First-principles data

Fe substituting for Si in tetragonal zirconium silicate (space group I41/amd) was studied in r2SCAN with HSE06 band edges (remark: such peaks were too low in GaN; this method missed its lab check on levels), where its Eem (radiative e⁻ capture, initial charge 0) equals 2.91 eV.
Within harmonic transition-state theory on rev-vdW-DF2, the step in which adsorbed RuH2 and adsorbed H react to give adsorbed RuH and adsorbed H2 on Al/Ru-terminated RuAl(110) (remark: this method missed its lab check on barriers; probably too high; only an estimate, as no saddle converged) is found to have a log10 k_fwd (s⁻¹ per site, unit coverages) at 200 °C of -1.2, a log10 k_fwd (s⁻¹ per site, unit coverages) at 300 °C of 1.9, a log10 k_fwd (s⁻¹ per site, unit coverages) at 400 °C of 4.1 and a log10(k_rev/s⁻¹) at 300 °C, per site at unit coverages of 4.4.
The Si–vacancy complex (Si_La–v_La) in A-lanthanum oxide (charge -1, spin 1/2, about C1 symmetry, nucleus: La with 7 O at 2.35 to 2.67 Å, 2.49 Å from the atom with the most spin, mean of 2 alike) was studied in hybrid DFT (HSE06) (remark: this charge is never the stable one), where its net spin within the atom's Voronoi cell equals -0.009 electrons and its atomic d spin population ρd (PAW sphere) equals -0.006 electrons.
an O vacancy near the interface of amorphous SiO2 on amorphous InGaZnO4 (0.7 Å into the amorphous InGaZnO4 from interface 2) was studied in HISS (remark: one site in one model; one charge is only metastable; the glass itself may hold the carrier; the defect moves or rebonds away from this site; a lower structure may be missing; the same calculation in HSE06 missed its lab check), where its +2/+1 CTL referenced to the VBM of amorphous InGaZnO4 equals 4.17 eV and its +2/0 CTL referenced to the VBM of amorphous InGaZnO4 equals 3.93 eV.
Within RPBE on rescaled r2SCAN geometries, a free-standing 3.92 nm thick (0001) film of Ta2N (space group P-3m1) (24 atomic layers, both faces Ta-terminated and cut 1.26 Å above the next N layer) (remark: not checked against measurements) is found to have an excess energy with respect to bulk at 0 K of 0.121 eV atom⁻¹ and an energy relative to bulk, normalised to the nominal surface area (T = 0 K) of 2.78 J m-2.
Within r2SCAN + Kubo-Greenwood on PBEsol geometries, Ti36Al54O10 in amorphous form (melt-quenched, static structure) (remark: this method missed its lab check on glasses; a learned potential made the glass) is found to have a resistivity at 0 K of 201 μΩ-cm.
solid Ce2(OtBu)8 (molecular crystal, space group P21/c, 2 formula units per primitive cell) was studied in r2SCAN-D4//rev-vdW-DF2 (remark: the same calculation in rev-vdW-DF2 missed its lab check on differences between like compounds; melting and decomposition are ignored; this method overstates metal-organics' vapor pressures, on average over tenfold; a very soft mode may overstate the entropy and pressure), where its log10 VP (Pa, 25 °C) equals -1.7, its log10 VP (Pa, 50 °C) equals 0.2, its log10 VP (Pa, 100 °C) equals 3.2, its log10 VP (Pa, 150 °C) equals 5.5 and its sublimation temperature T_sub at a vapour pressure of 1 mmHg equals 353 K.
Within HISS, an As vacancy near the heterointerface of Al0.25Ga0.75As grown pseudomorphically on GaAs(001) (5.0 Å into the Al0.25Ga0.75As from interface 1, at a site bonded to 1 Al + 3 Ga, Fermi level at the VBM of GaAs, against grey As) (remark: one site in one model; not checked against measurements) is found to have an E_form(q = +3) of 3.25 eV, an E_form(q = +2) of 3.46 eV and an E_form(q = +1) of 3.42 eV.
An O atom (neighbours Ga at 1.88 Å (which has 3 O), In at 2.05 Å (5 O), In at 2.18 Å (6 O); 2.96 Å from the defect) at an O vacancy (charge 0; the missing O was bonded to 1 In, 1 Ga and 1 Zn; nearest metals Ga at 1.4 Å, Zn at 1.6 Å, In at 2.1 Å, Zn at 3.3 Å and Zn at 3.4 Å) in non-crystalline In–Ga–Zn oxide with [In]:[Ga]:[Zn] = 5:1:3 was studied in LAK ΔSCF on r2SCAN geometries (remark: not checked against measurements; a learned potential made the glass), where its oxygen 1s core-level binding energy minus its mean value in the film without defects equals -0.28 eV.
A B atom (in a molecule with no bond to the surface; bonded to 3 O) of intact adsorbed B(OEt)3 on α-cristobalite SiO2 (101) with silanol number αOH = 4.9 nm⁻² (single silanols) (coverage = 0.61/nm2) was studied in r2SCAN on r2SCAN+rVV10 geometries, where its ground-state QTAIM charge of B equals 2.36 e, its q_Bader(B) with the core hole (hole charge included) equals 2.08 e and its Bader electrons gained by the adsorbate upon core-hole creation (overestimates the charge transfer) equals 0.08.
Within TASK, defect complex of Sn_In and F near the interface of amorphous HfO2 on amorphous In2O3 (0.3 Å into the a-In2O3 from interface 1) (remark: one site in one model; a metastable level in HSE06; the glass itself may hold the carrier; includes a wider rearrangement of the stack; involves a charge at which the stack's own anions bond to each other; the same calculation in HSE06 missed its lab check) is found to have a +2/+1 CTL referenced to the VBM of amorphous In2O3 of 0.54 eV.
Within rev-vdW-DF2//r2SCAN+rVV10, the etch step (*C)3CF + HF(g) → (*C)2CF2 + *CH (HF breaking the C-C back bond) on diamond(111):F at one monolayer, one F bonded to each outermost C atom (0.88 nm² surface cell) (remark: not checked against measurements) is found to have a ΔE_ads prior to reaction (< 0 when bound) of -0.08 eV and a product energy relative to the separated reactants of 8.06 eV.